First-principles data

Experiment gives W (bcc, Im-3m) a work function of 4.5 eV. We ran r²SCAN+rVV10 on rescaled PBEsol geometries on the (734) surface of W in Im-3m (unreconstructed, vicinal to (211)) (remark: not checked against measurements) and found that its work function is 4.47 eV.